{"formula": "a-InGaZnO4", "case": "O atom (bonded to 1 In, 1 Ga and 1 Zn at 1.92 to 2.10 Å), defect-free, quenched sample 8", "xc": "r2SCAN", "remark": "such values missed their lab check; a learned potential made the glass", "electric quadrupole coupling constant C_Q of the O-17 nucleus [MHz]": 3.99, "ηQ": 0.12}